crystal & space group & theory & remark & result \\
\hline
rhombohedral ordered Cd0.4Zn0.6Se0.2Te0.8 & R3m, no. 160 & DFT-LDA & doubtful: it includes the strain energy of another functional's geometry & energy of formation -0.42 eV per atom \\
YGa2N3 & C2/c & r2SCAN meta-GGA & - & mean electron mass 0.19 electron masses \\